{"compound": "amorphous InGaZnO₄ cooled from the melt at 270 K/ps", "system": "Zn atom (neighbours O at 1.91 and 1.96 Å; H at 1.55 Å; nearest metal Zn at 3.03 Å; 1.55 Å from the defect) at interstitial H (charge -1; as H on metal; nearest metals Zn at 1.6 Å, Ga at 2.4 Å, Ga at 2.6 Å, Zn at 3.3 Å and Zn at 3.4 Å)", "method": "HSE06 ΔSCF on r2SCAN geometries", "remark": "not checked against measurements; a learned potential made the glass; usually not the lowest form at this charge; includes a lasting rearrangement of the glass; without the cell's charged background, about 0.2 eV higher per unit of positive charge", "core-level Zn 2p binding-energy shift (relative to its element's mean in the defect-free film) [eV]": 0.34}